Computed values

CsIrF$_6$ (R$\bar{3}$m, #166), -0.75% uniaxial strain along [0001] by r2SCAN => net moment 0.25 μB per atom
CdHgZn3Se5 (Imm2) by HSE03 => computed band gap 1.28 eV
HfNbCoGe2 (C2/m), +2% biaxial strain in the (001) plane by LDA => density of states within about 0.2 eV of the Fermi level 0.604 states/eV per atom
Hf3Te4 (R-3m) by vdW-DF3-opt1 => density of states within about 0.2 eV of the Fermi level 0.893 states/eV per atom
YIr$_2$GeP (I4mm, #107) by PBEsol => energy of formation -0.89 eV per atom
FeIr$_8$ (I4/mmm, #139), +3% biaxial strain in the (001) plane, other dimensions held by HSE06 => net moment 0.12 μB per atom
MgZnSSe (Pm, #6) by N12 => mean electronic relative permittivity 5.126, long-wavelength refractive index (mean over directions) 2.264
In$_2$Ga$_3$P$_4$Sb (Cm, #8) by r2SCAN => computed smallest direct gap 1.039 eV
PbTa$_2$O$_6$ (P4/mmm, #123) by PBEsol => elastic constant C33 402.0 GPa, elastic constant C44 57.75 GPa, Poisson's ratio (Hill average) 0.312, longitudinal speed of sound in a polycrystal 6.185 km/s, transverse speed of sound in a polycrystal 3.236 km/s, elastic Debye temperature 448.9 K
Ga$_2$Sb$_2$Se$_3$Te$_3$ (P2/m, #10) by r2SCAN (remark: doubtful: it includes the strain energy of another functional's geometry) => energy of formation -0.24 eV per atom
Cu$_2$AlBSe$_4$ (I$\bar{4}$, #82) by r2SCAN => hole mass (harmonic mean over directions) 0.505 m_e, shear modulus (Hill average) 39.48 GPa, Young's modulus (Hill average) 102.2 GPa, elastic constant C11 116.6 GPa, elastic constant C12 62.13 GPa
LiAgC$_2$ (P$\bar{6}$m2, #187), -1.5% biaxial strain in the (0001) plane by HSE06 => computed smallest direct gap 3.362 eV, hole mass (harmonic mean over directions) 1.206 m_e, energy relative to the unstrained cell 1.582 meV/atom, mean in-plane stress, positive in tension -0.858 GPa
Na2MnI6 (Fm-3m) by r2SCAN => net moment 0.35 μB per atom
HfRh$_4$In$_2$Si (P4/mmm, #123), +2% biaxial strain in the (001) plane by rVV10 => density of states within about 0.2 eV of the Fermi level 0.627 states/eV per atom
In$_3$P$_2$Sb (I4/mmm, #139), at 2 GPa by HSE06 => computed band gap 0.00 eV
Ba4AsTe2I (I4/mmm) by r2SCAN => hole mass (harmonic mean over directions) 0.565 m_e, shear modulus (Hill average) 16.62 GPa, Young's modulus (Hill average) 41.79 GPa, elastic constant C11 70.82 GPa, elastic constant C12 9.16 GPa